{"compound": "a-Ga-Zn-O (cation ratio Ga:Zn = 5:1)", "system": "Ga atom (with a share of the trapped electrons; neighbours O at 1.87, 1.89 and 1.94 Å; nearest metal Ga at 2.40 Å; 1.61 Å from the defect) at an O vacancy (charge 0; the missing O was bonded to 2 Ga and 1 Zn; nearest metals Ga at 1.6 Å, Ga at 1.7 Å, Zn at 2.6 Å, Ga at 3.0 Å and Ga at 3.3 Å)", "method": "HSE06 on r2SCAN geometries", "remark": "such values missed their lab check; a learned potential made the glass", "⁷¹Ga quadrupole coupling constant (C_Q) [MHz]": -20.7, "η (EFG)": 0.73}
{"compound": "a-In-Ga-O (cation ratio In:Ga = 1:5)", "system": "Ga atom (bonded to 4 O at 1.80 to 1.88 Å) (the lower in coupling of 2 such), defect-free, quenched sample 7", "method": "r2SCAN", "remark": "such values missed their lab check; a learned potential made the glass", "⁷¹Ga quadrupole coupling constant (C_Q) [MHz]": -20.0, "η (EFG)": 0.41}
{"compound": "a-In-Ga-O (cation ratio In:Ga = 1:2)", "system": "Ga atom (bonded to 6 O; to 5 O without the defect; 2.91 Å from the defect) at interstitial H (charge -1; as a hydroxyl; nearest metals In at 2.5 Å, In at 2.5 Å, In at 2.5 Å, Ga at 2.9 Å and Ga at 3.1 Å)", "method": "r2SCAN", "remark": "such values missed their lab check; a learned potential made the glass; metals trap two of the electrons, and in HSE06 such forms are almost never as stable as charge +1; includes a lasting rearrangement of the glass; the sign means little, as η is near 1", "⁷¹Ga quadrupole coupling constant (C_Q) [MHz]": -12.4, "η (EFG)": 0.90}